At the r²SCAN level, a pair made of Si-site Mg and Si-site Ga in 4H-SiC (4H polytype, charge -1, Cs symmetry, local vibrational mode: the 3rd highest of 3, mostly of atoms other than the defect's Mg, in a phonon gap) (remark: its lab check passed, but had no case like this; the ground state's spin is unsure) shows a harmonic isotopic frequency shift on replacing ²⁴Mg with ²⁶Mg at the defect's Mg site of -0.9 cm⁻¹.